an O vacancy with added S near the interface of amorphous SiO2 on amorphous InGaZnO4, 1.3 Å into the amorphous InGaZnO4 from interface 1; TASK (remark: one site in one model; a metastable level in HSE06; the glass itself may hold the carrier; includes a wider rearrangement of the stack; the same calculation in HSE06 missed its lab check); Fermi level above the amorphous InGaZnO4 VBM at which charge states +3 and +2 have equal formation energy 0.26 eV; Fermi level above the amorphous InGaZnO4 VBM at which charge states +1 and 0 have equal formation energy 0.12 eV